r²SCAN+SOC run on monoclinic UCs₂O₂Cl₄ (No. 12), +3% biaxial strain in the (010) plane finished: calculated lowest direct bandgap = 2.349 eV
r²SCAN+D3(BJ) run on triclinic SbPSe₄ (No. 2) finished: calculated lowest direct bandgap = 1.157 eV